DFT results

Within PET-MAD-S 1.6 (machine-learned potential), rhombohedral WTiCAl (#160) is found to have a lowest optical phonon at the zone centre (negative if imaginary) of 159.5 cm⁻¹.